First-principles data

According to DFT-r2SCAN, Mg2Pd5Pt (Pbam) has a 400–700 nm absorption cross section per volume of a sphere in water in the small-particle limit of 17 μm²/μm³ and a 700–1350 nm absorption cross section per volume of a sphere in water in the small-particle limit of 4.7 μm²/μm³.

At the DFT-r2SCAN level, Y2ScAl2 (Immm) shows an ε2 at 0.5 eV excluding the intraband (Drude) term of 56, an ε2 at 0.75 eV excluding the intraband (Drude) term of 39, an ε2 at 1 eV excluding the intraband (Drude) term of 32, an ε2 at 1.25 eV excluding the intraband (Drude) term of 29, an ε2 at 1.5 eV excluding the intraband (Drude) term of 21 and an ε2 at 2 eV excluding the intraband (Drude) term of 13.

At the DFT-r2SCAN level, KLuBeF6 (No. 11) shows an electron effective mass for density of states calculations of 0.60 m₀, an effective conduction band density of states (300 K) of 1.2e+19 cm⁻³, an energy offset of the second conduction band from the first of 0.96 eV, an effective mass of a hole (m*h) of 25 m₀, a hole density-of-states effective mass of 18 m₀ and a valence band effective density of states Nv at room temperature of 1.9e+21 cm⁻³.

At the DFT-r2SCAN level, Mn6AlP4 (P-6m2) shows a ħω_p of 1.60 eV, an rms Fermi velocity ⟨v_F²⟩^(1/2) of 1.60 ×10⁵ m/s, a bulk resistivity × electron mean free path of 34.5 ×10⁻¹⁶ Ω m², a lowest plasma frequency ωp of 1.47 eV, a largest intraband plasma frequency of 1.82 eV and a resistivity × MFP along the best axis of 27.6 ×10⁻¹⁶ Ω m².

At the r2SCAN+rVV10 level, TlGaTe2 (I4/mcm) shows a n(Tl 6s) per atom summed over filled states of 1.9, a centroid of the occupied Tl 6s PDOS (E_VBM = 0) of -4.93 eV, a n(Tl 6p) per atom summed over filled states of 1.1, a n(Ga 4s) per atom summed over filled states of 1.2, a centroid of the occupied Ga 4s PDOS (E_VBM = 0) of -6.72 eV and a n(Ga 4p) per atom summed over filled states of 1.8.

According to DFT-r2SCAN, Sc3Rh2Ga (No. 123) has a density of states at the Fermi level of 0.40 per eV per atom.

According to DFT-r2SCAN, Sc5Cu2Te (No. 140) has a Vzz(Cu) of 4.14 ×10²¹ V/m², an asymmetry parameter of the electric field gradient at Cu of 0.37, a magnitude of the Cu quadrupole coupling constant of 22.0 MHz, a highest nuclear quadrupole resonance frequency of copper of 11.3 MHz, a Vzz(Te) of -3.38 ×10²¹ V/m² and an asymmetry parameter of the electric field gradient at Te of 0.00.

At the r2SCAN+rVV10 level, Pb2YInS5 (Cmc21) shows a n(Pb 6s) per atom summed over filled states of 1.9, a centroid of the occupied Pb 6s PDOS (E_VBM = 0) of -6.71 eV, a n(Pb 6p) per atom summed over filled states of 1.4, a n(Y 4d) per atom summed over filled states of 1.7, a n(In 5s) per atom summed over filled states of 0.9 and a centroid of the occupied In 5s PDOS (E_VBM = 0) of -6.43 eV.